Formula & Symmetry & System & Theory & Remark & Calculated VBM–CBM gap [eV] \\
\hline
tetragonal HfO$_{4}$Zr & No. 115 & ε = +3% along [001], all other strain components zero & HSE06@PBE & - & 6.34 \\
SnGeSe2 & - & sheet, -1% uniaxial strain along a shortest lattice vector & HSE & doubtful: the k-points may have missed a band edge, or a crossing of bands & 1.44 \\